Simulation summary

[HSE06 hybrid DFT] monoclinic zirconium oxide, aluminum substituting for zirconium paired with tantalum substituting for zirconium, charge +1, spin 1/2, about C1 symmetry, nucleus: Ta with 7 O at 1.95 to 2.26 Å, part of the defect, 4.04 Å from the atom with the most spin (remark: transition-metal guests' couplings missed their lab check; a lower, rearranged state exists; the PAW potential made test molecules' isotropic parts too large; the isotropic part lacks core polarization; in a test radical the isotropic part was over 25% off the all-electron value): A(¹⁸¹Ta) principal component (smallest in magnitude) = 0.52 MHz, A(¹⁸¹Ta) principal component (intermediate in magnitude) = 0.66 MHz, principal ¹⁸¹Ta hyperfine coupling constant (largest in magnitude) = 1.38 MHz